Crystal, Space group, Theory, Y 4d PDOS at EF (states/eV/Y atom), Rh 4d PDOS at EF (states/eV/Rh atom), Ir 5d PDOS at EF (states/eV/Ir atom)
Y4RhIr, C2/c, DFT-r2SCAN, 0.97, 0.21, 0.24